We ran r2SCAN on trigonal LiPuBe2H8 (space group P-3, no. 147) and found that its net moment is 0.42 μB per atom.
When trigonal AlSnAsO6 (space group P-31c, no. 163) is calculated with r2SCAN, the mean Bader charge (Al) is 2.59 e, the mean Bader charge (Sn) is 2.66 e, the mean Bader charge (As) is 2.93 e and the mean Bader charge (O) is -1.36 e.
When tetragonal Tc2Al (space group I4/mmm, no. 139) is calculated with r2SCAN, the permittivity at 633 nm (ε1) is 17 and the permittivity at 633 nm (ε2) is 30.
We ran r2SCAN+rVV10 on orthorhombic KPbGaTe3 (space group Cmcm, no. 63) and found that its field gradient Vzz (K) is 0.34 ×10²¹ V/m², its field gradient's asymmetry (K) is 0.65, its quadrupole coupling size (K) is 0.498 MHz, its highest NQR line (K) is 0.266 MHz, its field gradient Vzz (Pb) is 9.38 ×10²¹ V/m² and its field gradient's asymmetry (Pb) is 0.05.
We ran r2SCAN+rVV10 on triclinic C13H13BrO4S (space group P-1, no. 2) and found that its electrons per atom (filled shells, S 3p) is 2.8, its band centre from the valence band top (filled shells, S 3p) is -4.98 eV, its electrons per atom (filled shells, Br 4p) is 5.1 and its band centre from the valence band top (filled shells, Br 4p) is -2.49 eV.
When hexagonal Nd5Zr3Ni16As12 (space group P-62m, no. 189) is calculated with r2SCAN, the mean Bader charge (Nd) is 1.57 e, the mean Bader charge (Zr) is 1.64 e, the mean Bader charge (Ni) is -0.16 e and the mean Bader charge (As) is -0.85 e.
When Bi3Mn4O12(NO3) (space group P312) is calculated with r2SCAN+U+rVV10, the bulk modulus is 100 GPa.
When triclinic Tl2Cu2AuBr6 (space group P-1, no. 2) is calculated with r2SCAN+rVV10, the mean electron mass is 3.00 electron masses.